Simulation summary

When LaRuZn2 (Pnma) is calculated with r2SCAN meta-GGA, the avg. Bader vol. (La) is 22.6 Å³, the avg. Bader vol. (Ru) is 21.7 Å³ and the avg. Bader vol. (Zn) is 17.0 Å³. We ran r2SCAN+rVV10 on Ba2InAlTe5 (Cmc21) and found that its avg. Bader vol. (Ba) is 28.5 Å³, its avg. Bader vol. (In) is 21.5 Å³, its avg. Bader vol. (Al) is 8.7 Å³ and its avg. Bader vol. (Te) is 45.9 Å³. We ran r2SCAN+U on rhombohedral Tl3VF6 (R-3m) and found that its avg. Bader vol. (Tl) is 30.5 Å³, its avg. Bader vol. (V) is 7.6 Å³ and its avg. Bader vol. (F) is 14.9 Å³. When trigonal CaHfWO6 (P-31c) is calculated with r2SCAN meta-GGA, the avg. Bader vol. (Ca) is 12.4 Å³, the avg. Bader vol. (Hf) is 10.0 Å³, the avg. Bader vol. (W) is 8.6 Å³ and the avg. Bader vol. (O) is 14.9 Å³. When monoclinic C8H14O12Sr2 (P21/c) is calculated with r2SCAN+rVV10, the avg. Bader vol. (Sr) is 16.5 Å³, the avg. Bader vol. (H) is 3.7 Å³, the avg. Bader vol. (C) is 6.2 Å³ and the avg. Bader vol. (O) is 16.6 Å³. When orthorhombic V5FeRu6 (Cmmm) is calculated with r2SCAN meta-GGA, the avg. Bader vol. (V) is 9.2 Å³, the avg. Bader vol. (Fe) is 10.4 Å³ and the avg. Bader vol. (Ru) is 17.3 Å³. When tetragonal Y2Ru3PtSi4 (P-4m2) is calculated with r2SCAN meta-GGA, the avg. Bader vol. (Y) is 14.7 Å³, the avg. Bader vol. (Ru) is 19.3 Å³, the avg. Bader vol. (Pt) is 22.6 Å³ and the avg. Bader vol. (Si) is 13.9 Å³. When FeRh3Al4 (P4/mmm) is calculated with r2SCAN meta-GGA, the avg. Bader vol. (Fe) is 18.0 Å³, the avg. Bader vol. (Rh) is 21.3 Å³ and the avg. Bader vol. (Al) is 5.4 Å³. We ran r2SCAN+rVV10 on InSiSe (R-3m) and found that its avg. Bader vol. (In) is 22.2 Å³, its avg. Bader vol. (Si) is 22.8 Å³ and its avg. Bader vol. (Se) is 33.7 Å³. When tetragonal FeAgZn4 (P4/mmm) is calculated with r2SCAN meta-GGA, the avg. Bader vol. (Fe) is 12.8 Å³, the avg. Bader vol. (Ag) is 16.8 Å³ and the avg. Bader vol. (Zn) is 13.7 Å³. When monoclinic Sc6P2S3 (C2/m) is calculated with r2SCAN meta-GGA, the avg. Bader vol. (Sc) is 13.3 Å³, the avg. Bader vol. (P) is 28.1 Å³ and the avg. Bader vol. (S) is 25.2 Å³. When monoclinic Li2WO3(TeO3) (P21/c) is calculated with r2SCAN meta-GGA, the avg. Bader vol. (Li) is 3.2 Å³, the avg. Bader vol. (W) is 9.3 Å³, the avg. Bader vol. (Te) is 17.4 Å³ and the avg. Bader vol. (O) is 14.8 Å³. When trigonal EuCuTeO6 (P-31c) is calculated with r2SCAN meta-GGA, the avg. Bader vol. (Eu) is 15.8 Å³, the avg. Bader vol. (Cu) is 7.5 Å³, the avg. Bader vol. (Te) is 8.4 Å³ and the avg. Bader vol. (O) is 13.6 Å³. When monoclinic Rb2BaNb2O7 (C2/m) is calculated with r2SCAN meta-GGA, the avg. Bader vol. (Rb) is 24.5 Å³, the avg. Bader vol. (Ba) is 20.8 Å³, the avg. Bader vol. (Nb) is 9.1 Å³ and the avg. Bader vol. (O) is 14.0 Å³. When monoclinic Rb2TlSb2 (C2/m) is calculated with r2SCAN+rVV10, the avg. Bader vol. (Rb) is 30.6 Å³, the avg. Bader vol. (Tl) is 35.2 Å³ and the avg. Bader vol. (Sb) is 47.3 Å³. We ran r2SCAN meta-GGA on cubic Sr4Al6PoO12 (I-43m) and found that its avg. Bader vol. (Sr) is 19.9 Å³, its avg. Bader vol. (Al) is 3.5 Å³, its avg. Bader vol. (Po) is 80.1 Å³ and its avg. Bader vol. (O) is 19.8 Å³. We ran r2SCAN meta-GGA on tetragonal Ca3HfPt4 (P4/mmm) and found that its avg. Bader vol. (Ca) is 12.7 Å³, its avg. Bader vol. (Hf) is 12.6 Å³ and its avg. Bader vol. (Pt) is 28.0 Å³. When USb (R-3m) is calculated with r2SCAN+rVV10, the avg. Bader vol. (U) is 24.6 Å³ and the avg. Bader vol. (Sb) is 37.4 Å³. We ran r2SCAN meta-GGA on MgMnB4 (P6/mmm) and found that its avg. Bader vol. (Mg) is 4.9 Å³, its avg. Bader vol. (Mn) is 8.7 Å³ and its avg. Bader vol. (B) is 9.8 Å³. When monoclinic Ra(IO3)2 (C2/c) is calculated with r2SCAN meta-GGA, the avg. Bader vol. (Ra) is 28.0 Å³, the avg. Bader vol. (I) is 18.7 Å³ and the avg. Bader vol. (O) is 16.8 Å³. We ran r2SCAN meta-GGA on tetragonal Ni2PtGe (I4/mcm) and found that its avg. Bader vol. (Ni) is 10.6 Å³, its avg. Bader vol. (Pt) is 17.3 Å³ and its avg. Bader vol. (Ge) is 11.8 Å³. When cubic Ba4CaNb3O12 (Im-3m) is calculated with r2SCAN meta-GGA, the avg. Bader vol. (Ba) is 22.3 Å³, the avg. Bader vol. (Ca) is 10.3 Å³, the avg. Bader vol. (Nb) is 9.3 Å³ and the avg. Bader vol. (O) is 13.4 Å³. We ran r2SCAN meta-GGA on K3VO3Se (P21/m) and found that its avg. Bader vol. (K) is 21.4 Å³, its avg. Bader vol. (V) is 8.4 Å³, its avg. Bader vol. (O) is 19.5 Å³ and its avg. Bader vol. (Se) is 43.8 Å³. We ran r2SCAN meta-GGA on tetragonal BiPdIrO6 (P42nm) and found that its avg. Bader vol. (Bi) is 14.2 Å³, its avg. Bader vol. (Pd) is 12.1 Å³, its avg. Bader vol. (Ir) is 12.0 Å³ and its avg. Bader vol. (O) is 11.8 Å³.